Q: What does r²SCAN0 give for CaBa<sub>2</sub>Te<sub>3</sub> (P-3m1, trigonal)?
A: The calculated E<sub>g</sub> is 3.09 eV.

Task: estimate the HSE06 result for ordered Ba<sub>1.5</sub>Sr<sub>0.5</sub>WO<sub>3</sub>F<sub>4</sub> (P1, triclinic).
Answer: calculated E<sub>g</sub> 5.29 eV

Q: What does HSE12 give for MgTe (P63/mmc) (at 4 GPa)?
A: The calculated E<sub>g</sub> is 1.58 eV.
Experimentally, MgTe (zincblende, F-43m) at ambient pressure has a band gap of 3.4 eV (direct, low temperature).

Q: What does DD-PBE0 give for 1T-PtS<sub>2</sub> (P-3m1, trigonal) (applied [1-100]–[0001] shear of +1.12%)?
A: The calculated E<sub>g</sub> is 0.99 eV.
When unstrained PtS2 (P-3m1) is measured, the band gap is 0.95 eV.

Task: estimate the r²SCAN0 result for double perovskite YBa<sub>2</sub>SbO<sub>6</sub>.
Answer: calculated E<sub>g</sub> 6.99 eV

Task: estimate the LDA result for 1T-ZrTe<sub>2</sub> (applied [11-20]–[1-100] shear of +3.6%).
Answer: calculated E<sub>g</sub> 0.00 eV

Task: estimate the PBEsol result for Ag2SiSe3 (Cc).
Answer: calculated E<sub>g</sub> 0.42 eV

Q: What does optB86b-vdW give for Ag2CuNTe4 (I-4)?
A: The calculated E<sub>g</sub> is 0.00 eV.

Task: estimate the HSE12s result for TlSeS (P2<sub>1</sub>/c, monoclinic) (at 1.5 GPa).
Answer: calculated E<sub>g</sub> 1.00 eV

Task: estimate the LDA result for PdSe (R-3m, rhombohedral).
Answer: calculated E<sub>g</sub> 0.00 eV
In experiments on PdSe (B34, P42/m), the band gap is 0.2 eV (polycrystal, thermal gap, n-type).

Task: estimate the SCAN result for Al3As2Sb (Immm).
Answer: calculated E<sub>g</sub> 0.00 eV

Q: What does r2SCAN give for ordered AlP<sub>0.125</sub>As<sub>0.625</sub>Sb<sub>0.25</sub> (R3m, rhombohedral) (+1% biaxial strain parallel to (11-20), zero out-of-plane strain)?
A: The calculated E<sub>g</sub> is 0.73 eV.

Q: What does HSE06 give for WOBr<sub>4</sub> (I4, tetragonal) (-2.25% biaxial strain parallel to (001), zero out-of-plane strain)?
A: The calculated E<sub>g</sub> is 1.70 eV.

Q: What does sX-LDA give for monoclinic Ga<sub>2</sub>Se<sub>3</sub> (applied [100]–[010] shear of +1.8%)?
A: The calculated E<sub>g</sub> is 1.76 eV.
As measured, unstrained Ga2Se3 (β, Cc) has a band gap of 1.96 eV (300 K, indirect, electroabsorption).

Task: estimate the PBEsol+DMFT result for NiFe<sub>2</sub>Nb<sub>3</sub> (I4/mmm, tetragonal).
Answer: calculated E<sub>g</sub> 0.00 eV

Q: What does HSE06 give for NiCuNaSe<sub>2</sub> (Cm, monoclinic)?
A: The calculated E<sub>g</sub> is 0.00 eV.